{"formula": "gas-phase dissociation GeH(OMe)2 → Ge(OMe)2 + H", "xc": "PBE0-D3(BJ)//ωB97X-D3(BJ)", "remark": "not checked against measurements", "BDE at 0 K [eV]": 1.11}
{"formula": "gas-phase dissociation n-C4H10 → nPr + CH3", "case": "parent molecule: butane", "xc": "B2GP-PLYP-D3(BJ)//ωB97X-D3(BJ)", "remark": "not checked against measurements", "BDE at 0 K [eV]": 3.65}
{"formula": "the gas-phase dissociation nBuSH → CH3CH2CH2CH2S + H", "case": "parent molecule: 1-butanethiol", "xc": "ωB97M-V//ωB97X-D3(BJ)", "remark": "not checked against measurements", "BDE at 0 K [eV]": 3.67}
{"formula": "gas-phase dissociation SeCl(NHMe) → SeCl + NHMe", "xc": "PBE0-D3(BJ)//ωB97X-D3(BJ)", "remark": "not checked against measurements", "BDE at 0 K [eV]": 2.45}
{"formula": "gas-phase dissociation Ge(iPr)Cl3 → GeCl3 + iPr", "xc": "B2GP-PLYP-D3(BJ)//ωB97X-D3(BJ)", "remark": "not checked against measurements", "BDE at 0 K [eV]": 3.19}
{"formula": "the gas-phase dissociation SnCl(NH2)2 → SnCl(NH2) + NH2", "xc": "r2SCAN-D4//ωB97X-D3(BJ)", "remark": "not checked against measurements", "BDE at 0 K [eV]": 1.23}
{"formula": "cleavage of the RuCl–O bond in gas-phase RuOCl", "xc": "CCSD(T)//ωB97X-D3(BJ)", "remark": "not checked against measurements; some of this molecule's thresholds have a large triples correction; a ground state's spin is unsure", "BDE at 0 K [eV]": 4.81}
{"formula": "the gas-phase dissociation GeH3(NHMe) → GeH3 + NHMe", "xc": "PBE0-D3(BJ)//ωB97X-D3(BJ)", "remark": "not checked against measurements", "BDE at 0 K [eV]": 3.13}